Crystal & Case & Theory & Remark & Initial-state ΔBE(O 1s) vs. the O mean in the defect-free film [eV] & Initial-state oxygen 1s core-electron binding energy minus that of the same atom without the defect [eV] \\
\hline
a-In–Ga–Zn–O with cation ratio In:Ga:Zn = 3:1:2 & O atom (bonded to 2 In and 2 Zn; 3.21 Å from the defect) at an O vacancy holding one H (charge +1; as H on metal; the missing O was bonded to 3 In; nearest metals In at 2.1 Å, In at 2.2 Å, In at 2.6 Å, Zn at 3.3 Å and Zn at 3.5 Å) & r²SCAN & not checked against measurements; a learned potential made the glass; without the cell's charged background, about 0.2 eV higher per unit of positive charge; with the core hole its sign may differ & -0.04 & 0.06 \\
low-density non-crystalline InGaZnO4 (mass density 5.24 g/cm³) & O atom (neighbours Ga at 1.83 Å (which has 4 O), Zn at 2.03 Å (4 O), Zn at 2.03 Å (4 O), Zn at 2.22 Å (3 O); 2.85 Å from the defect) at interstitial H (charge -1; as H on metal; nearest metals Zn at 1.6 Å, Zn at 2.6 Å, Ga at 2.7 Å, Zn at 3.1 Å and In at 3.1 Å) & r²SCAN & not checked against measurements; a learned potential made the glass; usually not the lowest form at this charge; without the cell's charged background, about 0.2 eV higher per unit of positive charge; with the core hole its sign may differ & 0.27 & -0.32 \\
a-In–Ga–Zn–O with cation ratio In:Ga:Zn = 4:1:1 & O atom (bonded to 3 In; 3.93 Å from the defect) at interstitial H (charge +1; as a hydroxyl; nearest metals In at 2.3 Å, In at 2.6 Å, Zn at 2.6 Å, In at 2.6 Å and In at 2.8 Å) & r²SCAN & not checked against measurements; a learned potential made the glass; without the cell's charged background, about 0.2 eV higher per unit of positive charge; with the core hole its sign may differ & -0.12 & 0.09 \\
a-In–Ga–Zn–O with cation ratio In:Ga:Zn = 4:2:3 & O atom (bonded to 4 In; 2.56 Å from the defect) at interstitial H (charge -1; as a hydroxyl; nearest metals Zn at 2.5 Å, In at 2.7 Å, In at 2.7 Å, In at 2.9 Å and Ga at 3.1 Å) & r²SCAN & not checked against measurements; a learned potential made the glass; it may ionize in a larger cell; metals trap two of the electrons, and in HSE06 such forms are almost never as stable as charge +1; without the cell's charged background, about 0.2 eV higher per unit of positive charge; with the core hole its sign may differ & -0.26 & -0.26 \\
In-Zn-O in the amorphous phase (In:Zn at. ratio 1:2) & O atom (bonded to 1 In and 3 Zn; 3.95 Å from the defect) at an O vacancy (charge 0; the missing O was bonded to 2 In and 2 Zn; nearest metals In at 2.0 Å, Zn at 2.0 Å, Zn at 2.1 Å, In at 2.4 Å and Zn at 3.4 Å) & r²SCAN & not checked against measurements; a learned potential made the glass; it may ionize in a larger cell; with the core hole its sign may differ & 0.08 & -0.06 \\
a-In–Ga–Zn–O with cation ratio In:Ga:Zn = 1:2:1 & O atom (bonded to 2 Ga and 1 Zn; 2.76 Å from the defect) at interstitial H (charge +1; as a hydroxyl; nearest metals Ga at 2.4 Å, Zn at 2.7 Å, In at 2.7 Å, Ga at 2.8 Å and In at 3.0 Å) & r²SCAN & not checked against measurements; a learned potential made the glass; without the cell's charged background, about 0.2 eV higher per unit of positive charge; with the core hole its sign may differ & -0.44 & 0.19 \\
In-Ga-O in the amorphous phase (In:Ga at. ratio 1:1) & O atom (neighbours In at 2.09 Å (which has 6 O), In at 2.11 Å (6 O), In at 2.24 Å (5 O), In at 2.26 Å (6 O); 3.19 Å from the defect) at an O vacancy (charge +2; the missing O was bonded to 1 In and 2 Ga; nearest metals Ga at 1.9 Å, In at 2.5 Å, Ga at 2.7 Å, In at 3.4 Å and Ga at 3.5 Å) & r²SCAN & not checked against measurements; a learned potential made the glass; includes a lasting rearrangement of the glass; without the cell's charged background, about 0.2 eV higher per unit of positive charge; with the core hole its sign may differ & 0.25 & 0.62 \\
amorphous In-Ga-Zn oxide (In:Ga:Zn = 1:4:1) & O atom (bonded to 1 In and 2 Ga; 3.33 Å from the defect) at an O vacancy (charge 0; the missing O was bonded to 1 In and 2 Ga; nearest metals Ga at 1.6 Å, Ga at 1.7 Å, In at 2.0 Å, Ga at 3.0 Å and Ga at 3.3 Å) & r²SCAN & not checked against measurements; a learned potential made the glass; with the core hole its sign may differ & -0.01 & 0.00 \\